Computed values

In5Cl9 (R-3c) by r2SCAN+rVV10 → hole mass (in the ab plane) 4.2 m_e, hole mass (along c) 4.2 m_e
RbBaVS<sub>4</sub> (#11) by r2SCAN+rVV10 → hole mass (along b) 0.66 m_e, hole mass (along a) 2.9 m_e
Ca5P3H (P63/mcm) by r²SCAN → hole mass (in the ab plane) 0.38 m_e, hole mass (along c) 0.19 m_e
BaWN<sub>3</sub> (#1) by r²SCAN → hole mass (at 19° from [111]) 0.86 m_e, hole mass (at 7° from [1−11]) 0.98 m_e, hole mass (at 26° from [1−1−1]) 6.2 m_e
Ba<sub>6</sub>N<sub>3</sub>H<sub>2</sub>Cl (#164) by r2SCAN+rVV10 → hole mass (in the ab plane) 2.1 m_e, hole mass (along c) 3.2 m_e
Cs2BaSrBr6 (P21/c) by r2SCAN+rVV10 → hole mass (at 2° from a) 8.2 m_e, hole mass (along b) 16 m_e, hole mass (at 2° from the normal to the ab plane) 18 m_e
InNbO3 (R-3) by r²SCAN → hole mass (in the ab plane) 0.50 m_e, hole mass (along c) 0.82 m_e
Mn3FeSn2(PO4)6 (P1) by r2SCAN+U → hole mass (at 21° from [1−1−1]) 2.0 m_e, hole mass (at 20° from [11−1]) 4.4 m_e, hole mass (at 4° from [101]) 7.9 m_e
C<sub>12</sub>H<sub>14</sub>Cl<sub>2</sub>O<sub>5</sub>S (#2) by r2SCAN+rVV10 → hole mass (at 8° from b) 5.8 m_e, hole mass (at 20° from [011]) 17 m_e
C<sub>13</sub>H<sub>9</sub>BF<sub>2</sub>N<sub>2</sub>S (#9) by r2SCAN+rVV10 → hole mass (along b) 4.2 m_e, hole mass (along c) 13 m_e
Ta<sub>2</sub>O<sub>5</sub> (#8) by r²SCAN → hole mass (at 11° from c) 1.9 m_e, hole mass (at 11° from the normal to the bc plane) 4.3 m_e, hole mass (along b) 5.9 m_e
Cs<sub>2</sub>Li<sub>3</sub>GaS<sub>4</sub> (#72) by r²SCAN → hole mass (along c) 1.8 m_e, hole mass (along a) 2.5 m_e, hole mass (along b) 3.6 m_e
RbTa<sub>3</sub>O<sub>6</sub>(TeO<sub>3</sub>)<sub>2</sub> (#57) by r²SCAN → hole mass (along a) 2.3 m_e, hole mass (along b) 14 m_e
C20H20CuN10O8 (P-1) by r2SCAN+rVV10 → hole mass (at 6° from c) 11 m_e, hole mass (at 7° from the normal to the bc plane) 21 m_e
Na<sub>4</sub>SnGe<sub>2</sub>S<sub>6</sub> (#5) by r²SCAN → hole mass (along [101]) 1.4 m_e, hole mass (at 8° from [10−1]) 5.7 m_e, hole mass (along b) 5.9 m_e
CsMnIn<sub>2</sub>Br<sub>5</sub> (#140) by r2SCAN+U+rVV10 → hole mass (in the ab plane) 0.64 m_e, hole mass (along c) 12 m_e
C<sub>4</sub>H<sub>8</sub>BF<sub>4</sub>N<sub>5</sub> (#2) by r2SCAN+rVV10 → hole mass (at 2° from a) 1.7 m_e, hole mass (at 7° from b) 14 m_e
CsKZnSn (#11) by r²SCAN → hole mass (along b) 0.69 m_e, hole mass (at 5° from [10−1]) 0.78 m_e, hole mass (at 7° from [101]) 1.3 m_e
TlNiRuCl<sub>6</sub> (#149) by r2SCAN+U+rVV10 → hole mass (in the ab plane) 9.4 m_e, hole mass (along c) 9.7 m_e
AlMoO<sub>4</sub> (#65) by r2SCAN+U → hole mass (along c) 0.93 m_e, hole mass (along b) 6.2 m_e, hole mass (along a) 10 m_e
Ca2Ti6O11N2 (Cm) by r²SCAN → hole mass (along b) 2.9 m_e, hole mass (at 13° from a) 18 m_e, hole mass (at 13° from the normal to the ab plane) 36 m_e
LaLuCu<sub>2</sub>O<sub>2</sub>S<sub>2</sub> (#99) by r²SCAN → hole mass (in the ab plane) 0.92 m_e, hole mass (along c) 3.9 m_e
AuAlSe<sub>2</sub> (#121) by r2SCAN+rVV10 → hole mass (in the ab plane) 2.6 m_e, hole mass (along c) 0.24 m_e
La3(SeO3)4F (P63mc) by r²SCAN → hole mass (in the ab plane) 26 m_e, hole mass (along c) 4.5 m_e